Computed values

- CrCsH<sub>4</sub> (C2/m, #12): DFT (r2SCAN) magnetization M 0.00 μB per atom
- Cu<sub>2</sub>Sr<sub>5</sub>Zn (I4/mcm, #140): DFT (r2SCAN) magnetization M 0.03 μB per atom
- TiVO4 (Cm): r2SCAN+U magnetization M 0.17 μB per atom
- AgF<sub>6</sub>FeK<sub>2</sub> (Fm-3m, #225): r2SCAN+U magnetization M 0.00 μB per atom
- Cu<sub>5</sub>Mn (C2/m, #12): DFT (r2SCAN) magnetization M 0.69 μB per atom
- Cu<sub>3</sub>MnZn<sub>4</sub> (Pmma, #51): DFT (r2SCAN) magnetization M 0.00 μB per atom
- MgRu<sub>6</sub>V<sub>5</sub> (Immm, #71): DFT (r2SCAN) magnetization M 0.17 μB per atom
- Cl<sub>8</sub>In<sub>2</sub>SrU (Pmmm, #47): r2SCAN+rVV10 magnetization M 0.17 μB per atom
- AmBr<sub>3</sub>Tl (Cmcm, #63): r2SCAN+rVV10 magnetization M 1.40 μB per atom
- ScRu3Ga2 (Cmmm): DFT (r2SCAN) magnetization M 0.12 μB per atom
- Cr<sub>2</sub>S<sub>4</sub>Y (Imma, #74): DFT (r2SCAN) magnetization M 0.00 μB per atom
- Ca<sub>3</sub>La<sub>2</sub>Mg<sub>4</sub> (P-3m1, #164): DFT (r2SCAN) magnetization M 0.13 μB per atom
- H<sub>7</sub>Li<sub>3</sub>Mn (Cm, #8): DFT (r2SCAN) magnetization M 0.00 μB per atom
- GaO<sub>5</sub>SrW (C2/c, #15): r2SCAN+U magnetization M 0.00 μB per atom
- YAm4N5 (I4/m): DFT (r2SCAN) magnetization M 2.40 μB per atom
- Sc<sub>2</sub>TeY (Cmcm, #63): r2SCAN+rVV10 magnetization M 0.23 μB per atom
- Cs2SrPuO4 (P2/m): DFT (r2SCAN) magnetization M 0.00 μB per atom
- Co<sub>4</sub>Si<sub>4</sub>Y<sub>3</sub> (I-43m, #217): DFT (r2SCAN) magnetization M 0.00 μB per atom
- FeO<sub>6</sub>Ru<sub>3</sub> (Cmmm, #65): r2SCAN+U magnetization M 0.17 μB per atom
- AmFrI<sub>3</sub> (Cmcm, #63): r2SCAN+rVV10 magnetization M 1.40 μB per atom
- Ce<sub>3</sub>LaN<sub>4</sub> (Cmmm, #65): DFT (r2SCAN) magnetization M 0.24 μB per atom
- F<sub>6</sub>LiMgV (P4<sub>2</sub>nm, #102): r2SCAN+U magnetization M 0.22 μB per atom
- MnNi<sub>5</sub>Rh<sub>2</sub> (Pbam, #55): DFT (r2SCAN) magnetization M 1.12 μB per atom
- Li3V5O8 (C2/m): r2SCAN+U magnetization M 0.12 μB per atom